monoclinic HfTiS6 (Pm, No. 6), nanosheet, 2 layers / PBE+D3(BJ) (remark: doubtful) / IP: 5.8 eV
rhombohedral SnGe3 (R3m, No. 160), (11-20) facet, 8.5 Å film, hydrogen-capped / LDA / IP: 4.6 eV
Cs2RbI3 (I4/mmm), (110) surface, 11.3 Å film / PBE+D3 / IP: 5.2 eV
SiP, nanosheet / PBE / IP: 5.8 eV
trigonal HgCdSTe (P3m1, No. 156), (11-20) facet, 6.6 Å film / PBEsol / IP: 5.6 eV
ZnGeAs2, (110) thin film, about 8 Å thick / PBEsol / IP: 4.9 eV
rhombohedral MgZrN2 (R-3m, No. 166), (11-20) facet, 9.7 Å film / r2SCAN+rVV10 / IP: 4.1 eV
GeSiN2O (Cm), (010) surface, 6.0 Å film / HSE06 / IP: 7.5 eV
Mo4Se7S, neutral Se vacancy (site 1 of 3) in a sheet, 36-atom cell / PBEsol (remark: doubtful) / IP: 5.4 eV
rhombohedral Al2PSb (R3m, No. 160), (11-20) facet, 4.1 Å film / PBE / IP: 5.5 eV
tetragonal SnGeO4 (P-421m, No. 113), (100) facet, 6.9 Å film / PBEsol / IP: 8.0 eV
InGaSSe (R3m), sheet, 1 layer / PBEsol+D3(BJ) (remark: doubtful) / IP: 5.6 eV